r²SCAN+rVV10 run on methylated amorphous SiO2 as a model for SiOCH, with 2.8 Si–CH3 nm⁻² and 1.4 OH nm⁻², reaction O-H* + Ru(EtCp)2 → O-Ru(EtCp)* + EtCpH (Ru(EtCp)2 = bis(ethylcyclopentadienyl)ruthenium) at a full inhibitor layer of butanoic acid (bound by nPrCOOH + OH* → C4H7O2* + H2O; 0.7 per nm²), cell footprint 1.45 nm² (remark: one patch of a glass that a learned potential made; the slab may have a lower form) finished: reacting H-C distance at the transition state = 1.35 Å, reacting Ru-O distance at the transition state = 2.15 Å, reacting O-H distance at the transition state = 1.26 Å, reacting Ru-C distance at the transition state (shortest of 5) = 2.18 Å, reacting Ru-C distance at the transition state (longest of 5) = 3.00 Å